Simulation summary

| Compound | Symmetry | Functional | Result |
|---|---|---|---|
| LuMn<sub>2</sub>Si<sub>2</sub> | I4/mmm | r²SCAN | mean atoms-in-molecules (AIM) basin volume for Lu 14.1 Å^3; mean atoms-in-molecules (AIM) basin volume for Mn 12.9 Å^3; mean atoms-in-molecules (AIM) basin volume for Si 18.1 Å^3 |
| CsRbNa<sub>2</sub>Cl<sub>4</sub> | P2/m | r2SCAN+rVV10 shifted to the HSE06 gap | long-wavelength refractive index 1.60; electronic contribution to the dielectric constant 2.55; index of refraction at 589 nm 1.62; zero-frequency electronic birefringence Δn(0) 0.009; optical birefringence at 589 nm 0.010; V<sub>d</sub> 48 |